Calculated properties

We ran rev-vdW-DF2 on TiBr4* on Si-terminated C54-TiSi2(111) with 8.8 preadsorbed CH3* per nm² (slab cell with a surface area of 1.36 nm²) (remark: the surface itself rearranges; may include a further rebuilding of the surface) and found that its longest Ti-Br bond length within the adsorbate is 2.37 Å.
We ran rev-vdW-DF2 on TiBr4 adsorbed on Al-terminated γ-TiAl(110) precovered with 8.8 CH3 per nm² (slab cell with a surface area of 1.37 nm²) (remark: the surface itself rearranges; the layer rearranges into a lower form than its reference; the search may have missed a lower arrangement of the layer; may include a further rebuilding of the surface; the layer is metastable) and found that its longest Ti-Br bond length within the adsorbate is 2.40 Å.